crystal; space group; method; result
B3N2As; P3m1; PBEsol; "density 4.584 g/cm³; mean distance to the nearest neighbour 1.632 Å; lattice constant a 2.808 Å; lattice constant c 7.181 Å; mean distance from the As site to its 4 nearest neighbours 1.962 Å"
MnFe₂PtCo₈; Pmm2, No. 25; PBEsol; "density 10.54 g/cm³; mean distance to the nearest neighbour 2.456 Å; lattice constant a 3.530 Å; lattice constant b 3.538 Å; lattice constant c 10.52 Å; mean distance from the Co site to its 12 nearest neighbours 2.486 Å"
Ir₂Ag₃Cu₁₁; P3m1, No. 156; LDA; "density 11.66 g/cm³; mean distance to the nearest neighbour 2.526 Å; lattice constant a 2.628 Å; lattice constant c 33.49 Å; mean distance from the Ir site to its 12 nearest neighbours 2.680 Å"
TiHfMoSi₆; P2, No. 3; r2SCAN; "density 6.286 g/cm³; mean distance to the nearest neighbour 2.551 Å; lattice constant a 4.750 Å; lattice constant b 6.572 Å; lattice constant c 4.766 Å; β of the conventional cell 119.4 °"
Mg₂GeSiO₆; R3, No. 146; r2SCAN; "density 4.417 g/cm³; mean distance to the nearest neighbour 1.847 Å; lattice constant a 4.842 Å; lattice constant c 13.62 Å; mean distance from the Mg site to its 3 nearest neighbours 2.007 Å"
ReSSe; P63mc; PBE+D3(BJ); "density 9.229 g/cm³; mean distance to the nearest neighbour 2.435 Å; lattice constant a 3.133 Å; lattice constant c 12.59 Å; mean distance from the Re site to its 6 nearest neighbours 2.470 Å"
GaAlP2; R3m; PBE; "density 3.157 g/cm³; mean distance to the nearest neighbour 2.382 Å; lattice constant a 3.893 Å; lattice constant c 19.07 Å; mean distance from the P site to its 4 nearest neighbours 2.384 Å"
CuInClBr; Amm2, No. 38; rev-vdW-DF2; "density 5.384 g/cm³; mean distance to the nearest neighbour 2.463 Å; lattice constant a 3.517 Å; lattice constant b 5.099 Å; lattice constant c 10.10 Å; mean distance from the Cu site to its 3 nearest neighbours 2.528 Å"
TiIrO₃; R3, No. 146; PBE; "density 8.730 g/cm³; mean distance to the nearest neighbour 1.993 Å; lattice constant a 4.990 Å; lattice constant c 15.25 Å; mean distance from the Ir site to its 6 nearest neighbours 2.116 Å"
ZnFeO₂; P4/mmm, No. 123; PBE; "density 6.084 g/cm³; mean distance to the nearest neighbour 2.027 Å; lattice constant a 3.814 Å; lattice constant c 2.875 Å; mean distance from the Zn site to its 8 nearest neighbours 2.388 Å"
Hf₄TiC₅; R-3m, No. 166; PBEsol; "density 11.56 g/cm³; mean distance to the nearest neighbour 2.269 Å; lattice constant a 3.224 Å; lattice constant c 39.34 Å; mean distance from the Ti site to its 6 nearest neighbours 2.219 Å"
Na4SnO4; P-1; PBE; "density 3.255 g/cm³; mean distance to the nearest neighbour 2.154 Å; lattice constant a 5.950 Å; lattice constant b 5.963 Å; lattice constant c 8.970 Å; mean distance from the Na site to its first shell of neighbours 2.459 Å"